Computed values

γ-Mg2SiO4 by r²SCAN+rVV10 -> calculated largest gap near E_F 5.976 eV, calculated HOMO-LUMO gap 5.976 eV; vs expt.: Mg2SiO4 (forsterite, Pnma): optical gap 7.5 eV (single crystal, onset of absorption, possibly excitonic, band gap may be higher, optical transmission)
SrMg5P4 [P-3m1] by HSE06 hybrid DFT -> calculated largest gap near E_F 1.902 eV, calculated HOMO-LUMO gap 1.902 eV
gold oxide (AuO) [P21/c, monoclinic] by r²SCAN+D4 -> calculated largest gap near E_F 0.298 eV, calculated HOMO-LUMO gap 0.298 eV
gallium aluminum antimonide (Ga5Al2Sb7) [I-4m2, tetragonal] by HISS -> calculated largest gap near E_F 1.497 eV, calculated HOMO-LUMO gap 1.497 eV
yttrium scandium aluminum oxide (Y2ScAlO6) [P21/c, monoclinic] by HSE06 hybrid DFT -> calculated largest gap near E_F 6.335 eV, calculated HOMO-LUMO gap 6.335 eV
ordered Ga0.75Al0.25Sb [Amm2, orthorhombic], neutral Al vacancy defect (Vac_Al), supercell size: 32 atoms by r2SCAN meta-GGA -> calculated largest gap near E_F 0.357 eV, calculated HOMO-LUMO gap 0.000 eV
indium gallium aluminum phosphide (InGa3Al4P8) [R3m, rhombohedral] by HSE06 hybrid DFT -> calculated largest gap near E_F 1.875 eV, calculated HOMO-LUMO gap 1.875 eV
triclinic CaSi2O5, Sn atom occupying a Si lattice site (Sn_Si) (site 5 of 5), site fraction 1/8 by DD-RSH-CAM -> calculated largest gap near E_F 7.853 eV, calculated HOMO-LUMO gap 7.853 eV